Computed values

A vacancy on the Te sublattice (V(Te)) in Cu₂MgSiTe₄ [I-42m] was studied in hybrid DFT (HSE06) (remark: further charges may be stable), where its E(+/2+) - E_VBM equals 0.08 eV, its E_CBM - E(+/2+) equals 1.48 eV, its E(0/+) - E_VBM equals 0.22 eV and its E_CBM - E(0/+) equals 1.34 eV.